As measured, Ti2O (P-3m1) has a density of 5 g/cm³ (hexagonal, X-ray density). Within rev-vdW-DF2, anti-CdI2-type Ti2O [P-3m1] is found to have a mass density of 5.12 g/cm^3, a decomposition energy ΔEd (compound minus competing phases) of 27 meV/atom and a total density of states (TDOS) at EF of 0.34 per eV per atom.